## rhombohedral In2O3
r2SCAN results
E_form: -1.8 eV/atom
experimental value: formation enthalpy = -925.92 kJ/mol (α, 298 K)

## Zr4NiP [I422]
r2SCAN results
E_form: -0.7 eV/atom

## La7ScNb24O72 [Cm]
r2SCAN results
E_form: -3.1 eV/atom

## CaAg5In7 [Imm2]
r2SCAN results
E_form: -0.2 eV/atom

## Fe3InGe2 [P6/mmm]
r2SCAN results
E_form: 0.0 eV/atom

## MgGa2SnN4 [I-42m]
r2SCAN+rVV10 results
E_form: -0.6 eV/atom

## CuMnVO4 [Cmcm]
r2SCAN+U results
E_form: -1.9 eV/atom

## Ta6RhAu [Pm-3]
r2SCAN results
E_form: -0.2 eV/atom

## SrTi2Bi2O [P4/mmm]
PBEsol results
E_form: -1.3 eV/atom

## SnGe7F32 [I-43m]
optB86b-vdW results
E_form: -2.4 eV/atom

## NdCo4Sn6 [I-42m]
r2SCAN+rVV10 results
E_form: -0.2 eV/atom

## Ba3Mn2RuO9 [R3m]
r2SCAN results
E_form: -2.4 eV/atom

## MnFeB2 [P21/m]
r2SCAN results
E_form: -0.4 eV/atom

## Lu2PtSi2 [C2/m]
r2SCAN results
E_form: -1.1 eV/atom

## BiInSe3 [R3m]
optB86b-vdW results
E_form: -0.4 eV/atom

## YHf3N4 [Pm-3m]
r2SCAN+rVV10 results
E_form: -1.9 eV/atom

## Ta2Te [P-3m1], ISPIN = 1
r2SCAN+rVV10 results
E_form: 0.1 eV/atom

## P4S3I2 [P-1]
r2SCAN+rVV10 results
E_form: -0.2 eV/atom

## CuPt-ordered In2SbAs
r2SCAN+rVV10 results
E_form: -0.3 eV/atom

## HfW31 [Fm-3m]
r2SCAN results
E_form: 0.0 eV/atom

## Hf2Cr2C3 [C2/m], no spin
r2SCAN results
E_form: -0.5 eV/atom

## Sc5Ni4Si6 [Immm]
PBEsol results
E_form: -0.9 eV/atom

## Nb2CuAl3 [R-3m]
r2SCAN results
E_form: -0.5 eV/atom

## CaAs2O6 [P-31m]
r2SCAN results
E_form: -1.9 eV/atom

## Zn15RhO16 [Cm]
r2SCANh results
E_form: -1.6 eV/atom

## BaZn2As2 [P-3m1]
r2SCAN results
E_form: -0.8 eV/atom

## Pb2InI5 [I4/mcm]
r2SCAN+rVV10 results
E_form: -0.7 eV/atom

## B2 CoSi
r2SCAN results
E_form: -0.3 eV/atom
experimental value: CoSi (P213): formation enthalpy = -100.4 kJ/mol (298 K)

## MnAl3 [Pnma], ISPIN = 1
r2SCAN results
E_form: -0.1 eV/atom
experimental value: MnAl3 (phase not stated): formation enthalpy = -15.3 kcal/mol (298 K)

## Ti2Pd2Pt [Cmcm]
r2SCAN+rVV10 results
E_form: -0.8 eV/atom

## NiSn7Ge16O48 [C2]
r2SCAN results
E_form: -1.7 eV/atom

## Cu2SnSe2S [Cc]
r2SCAN results
E_form: -0.4 eV/atom